{"formula": "amorphous In-Ga-Zn-O (In:Ga:Zn = 1:3:2)", "case": "O atom (bonded to 1 Ga and 3 Zn; 2.94 Å from the defect) at interstitial H (charge -1; as H on metal; nearest metals Zn at 1.7 Å, Zn at 1.7 Å, Zn at 2.4 Å, Zn at 3.1 Å and In at 3.1 Å)", "xc": "HSE06 on r2SCAN geometries", "remark": "such values missed their lab check; a learned potential made the glass; usually not the lowest form at this charge; the sign means little, as η is near 1", "C_Q(¹⁷O) [MHz]": -3.70}
{"formula": "gaseous HfCpMe3⁻", "case": "doublet, anion of: (cyclopentadienyl)trimethylhafnium", "xc": "ωB97X-D3(BJ)", "remark": "the ion is at best metastable", "minimum center–ligand bond length r(Hf–C) [angstrom]": 2.307, "longest centre–ligand distance r_max(Hf–C) [angstrom]": 2.612, "smallest C–Hf–C valence angle [deg]": 89, "largest C–Hf–C bond angle [deg]": 117, "θ_min(C–Hf–Cp) [deg]": 108, "C-Hf-Cp angle (max.) [deg]": 144}
{"formula": "AlCl(OSiH3)⁻ + Cl dissociation channel of electron attachment to an isolated AlCl2(OSiH3) molecule", "xc": "r2SCAN-D4//ωB97X-D3(BJ)", "remark": "not checked against measurements", "thermochemical onset at 0 K [eV]": 2.99}
{"formula": "gaseous TiOF", "case": "name: fluorooxotitanium", "xc": "binary-encounter-Bethe (BEB) theory on Hartree-Fock orbitals with an ωB97M-V threshold", "remark": "not checked against measurements; its ionization threshold is unsure; Hartree-Fock's electronic state may differ from DFT's", "total electron-impact ionization cross section at 70 eV [Å²]": 5.94, "total electron-impact ionization cross section at 100 eV [Å²]": 6.14, "total electron-impact ionization cross section at 200 eV [Å²]": 5.40, "total electron-impact ionization cross section at 500 eV [Å²]": 3.47, "total electron-impact ionization cross section at 1000 eV [Å²]": 2.18}
{"formula": "a-InGaZnO4 at a low density of 5.53 g/cm³", "case": "O atom (bonded to 1 In and 2 Ga; 2.66 Å from the defect) at an O vacancy (charge +2; the missing O was bonded to 2 Ga and 2 Zn; nearest metals Zn at 2.1 Å, Ga at 2.3 Å, Ga at 2.4 Å, Zn at 2.4 Å and Ga at 2.9 Å)", "xc": "HSE06 on r2SCAN geometries", "remark": "such values missed their lab check; a learned potential made the glass", "C_Q(¹⁷O) [MHz]": 5.04}
{"formula": "diffusion of the Mo vacancy along the coincidence interface of tetragonal MoSi2(110) with bcc Ta(110)", "case": "matched at 3:7 surface cells, rotated by 24.7°, Ta strained by 1.4% and -3.1%", "xc": "RPBE", "remark": "the same calculation in r2SCAN missed its lab check; an idealized interface", "diffusion barrier along [-111] [eV]": 3.53, "E_a for in-plane migration perpendicular to [-111] [eV]": 3.57, "minimum migration barrier over directions, relative to the bulk value [eV]": -1.80, "migration barrier in the easiest direction minus the bulk's, plus the segregation energy [eV]": -2.80}
{"formula": "rutile (TiO2)", "case": "substitutional ruthenium on the titanium site (RuTi)", "xc": "HSE06 hybrid DFT", "zero-phonon transition energy for electron capture by the q = +1 defect [eV]": 1.81, "reorganization energy for electron capture by the q = +1 defect [eV]": 0.87, "avg. phonon energy (e⁻ capture at q = +1) [meV]": 79, "HR factor S, lower limit (e⁻ capture, charge state +1)": 11.0, "classical ΔE_b for nonradiative electron capture at charge +1 [eV]": 0.26, "peak photon energy emitted if electron capture by the +1 charge state is radiative [eV]": 0.94}
{"formula": "Ga-doped wurtzite Al0.75Sc0.25N with Ga on 16.7% of cation sites", "case": "(0001) film at 0% biaxial strain, one quasi-random Al28Sc12Ga8N48 cell, single domain", "xc": "r2SCAN+rVV10", "clamped-ion term e33^(0) [C/m²]": -0.60, "e33 (internal-strain contribution) [C/m²]": 2.62, "unrelaxed-ion elastic constant C33 [GPa]": 391}
{"formula": "Al2O3(0001) (α phase, clean surface)", "case": "surface Al atom (bonded to 3 O, and to N of the adsorbate; 0.3 Å above the adsorbate-free surface's top heavy atom; one of 2 alike) beside intact adsorbed SiH(NMe2)3, coverage 0.73 per nm²", "xc": "r2SCAN ΔSCF on r2SCAN+rVV10 geometries", "remark": "its lab check passed, but had no case like this; its calibration, in a metal, may not carry over", "Al 2p3/2 core-level binding energy (CLBE, from the surface's pre-adsorption vacuum level, aligned to one measured peak) [eV]": 78.35}
{"formula": "unsupported (-101) nanosheet comprising 8 cationic layers of m-Hf0.5Zr0.5O2 (P21/c)", "case": "Hf and Zr in alternate planes, with 3 H2O taken up on each face per 35 Å² cell", "xc": "r2SCAN+rVV10", "remark": "not checked against measurements", "deviation of the cation interplanar spacing d_1,2 from its bulk value (planes indexed from the surface, averaged over the two film surfaces) [%]": 3.5, "deviation of the cation interplanar spacing d_2,3 from its bulk value (planes indexed from the surface, averaged over the two film surfaces) [%]": 0.9, "deviation of the cation interplanar spacing d_3,4 from its bulk value (planes indexed from the surface, averaged over the two film surfaces) [%]": 0.2, "deviation of the cation interplanar spacing d_4,5 from its bulk value (planes indexed from the surface, averaged over the two film surfaces) [%]": 0.8}
{"formula": "reaction Ru(tmm)(CO)3* + O* → Ru(CO)3* + CH2C(CH2)CH2O* on Ru(0001)", "case": "tmm: trimethylenemethane", "xc": "optB88-vdW//rev-vdW-DF2", "remark": "this method puts whole depositions too far uphill", "ΔE of reaction with adsorbates at infinite separation [eV]": 0.17}
{"formula": "(001)-oriented polar orthorhombic ZrO2 (space group Pca2_1) between short-circuited (110)-oriented vanadium electrodes", "case": "8 cation planes thick, bcc V strained to fit the film, abrupt single-domain model, polarization counted from cubic fluorite, at the interface that the polarization points toward", "xc": "r2SCAN+rVV10", "remark": "not checked against measurements; the film reconstructed here", "areal number density of film O to electrode V contacts [per nm²]": 21.3, "shortest distance from a film oxygen atom to an electrode vanadium atom [angstrom]": 1.94, "avg. contact length, film O to electrode V [angstrom]": 2.10, "areal number density of film Zr to electrode V contacts [per nm²]": 31.3, "shortest distance from a film zirconium atom to an electrode vanadium atom [angstrom]": 2.66, "avg. contact length, film Zr to electrode V [angstrom]": 3.21}
{"formula": "amorphous HfO2 on amorphous SiO2", "case": "Si atom (bonded to 3 O at 1.58 to 1.62 Å and 1 F at 1.63 Å; bonded to the added F; 1.4 Å into the amorphous SiO2 from the interface) at an O vacancy with added F (charge +1; 0.1 Å into the amorphous HfO2 from the interface) in a stack", "xc": "PBEsol ΔSCF on HSE06 geometries", "remark": "atoms' shifts narrowly missed their lab check; one small model of the interface; the frozen core made Si's shifts 12% too large in test molecules", "E_B − ⟨E_B⟩ for Si 2p (average taken inside the amorphous SiO2 without the defect) [eV]": 1.22, "initial-state term of the Si 2p XPS chemical shift, measured from the mean peak position within the amorphous SiO2 layer of the model without the defect [eV]": 1.27, "Si 2p final-state shift, referenced to the mean peak position in the interior of the pristine amorphous SiO2 [eV]": -0.05}
{"formula": "hydroxylated m-ZrO2(-111) surface (4.5 bridging OH/nm²)", "case": "MoO2Cl2 adsorbed on a full inhibitor layer of butanal (bound by butanal + H* → C4H9O*; 3.0 per nm²), less one molecule per cell,, 1.33 nm² cell, gas at 10 Pa", "xc": "transition-state theory on HSE06-D3(BJ)//r2SCAN+rVV10", "remark": "not checked against measurements; with estimated vibrations", "log10 of the equilibrium fractional coverage by the intact molecule at 400 °C, ignoring reactions": 0.0}
{"formula": "a-In-Zn-O (cation ratio In:Zn = 1:2)", "case": "O atom (bonded to 3 In and 1 Zn; 3.02 Å from the defect) at interstitial H (charge -1; as H on metal; nearest metals Zn at 1.5 Å, In at 2.2 Å, Zn at 2.5 Å, In at 2.6 Å and Zn at 2.8 Å)", "xc": "HSE06 on r2SCAN geometries", "remark": "such values missed their lab check; a learned potential made the glass; usually not the lowest form at this charge; includes a lasting rearrangement of the glass", "C_Q(¹⁷O) [MHz]": -2.37}
{"formula": "gas-phase ion-pair formation e⁻ + AlMe2(nBu) → AlMe(nBu)⁺ + CH3⁻ + e⁻", "xc": "PBE0-D3(BJ)//ωB97X-D3(BJ)", "remark": "not checked against measurements", "thermochemical onset at 0 K [eV]": 9.12}